Simulation summary

WN (tungsten nitride) [P6₃mc], (101̄0) facet, 5.0 Å film by PBEsol (remark: doubtful) -> DOS near EF (about ±0.4 eV) 0.801 states/eV per atom
NbW₂Mo₂C₅ (niobium tungsten molybdenum carbide) [P3m1], Vac_C× center (next to 6 Mo), 40-atom cell by PBEsol -> DOS near EF (about ±0.4 eV) 0.332 states/eV per atom
TiNbSi₄ (titanium niobium silicide) [Pmma] by PW91 (remark: doubtful: the average over energy may be far from the value at the Fermi level itself, and can even change the other way) -> DOS near EF (about ±0.4 eV) 0.351 states/eV per atom
Au₂PbP₂ (gold lead phosphide) [Cmcm] by PBEsol -> DOS near EF (about ±0.4 eV) 0.325 states/eV per atom